Computed values

According to LAK ΔSCF on r2SCAN geometries, a Zn atom (neighbours O at 1.94, 2.08 and 2.10 Å; H at 1.60 Å; nearest metal In at 2.88 Å; 1.6 Å from the defect) at interstitial H (charge -1; as H on metal; nearest metals Zn at 1.6 Å, In at 2.0 Å, Zn at 2.5 Å, Zn at 2.5 Å and Ga at 3.0 Å) in amorphous InGaZnO4 (remark: not checked against measurements; a learned potential made the glass; usually not the lowest form at this charge; without the cell's charged background, about 0.2 eV higher per unit of positive charge) has a core-level Zn 2p binding-energy shift (relative to its element's mean in the defect-free film) of 0.30 eV.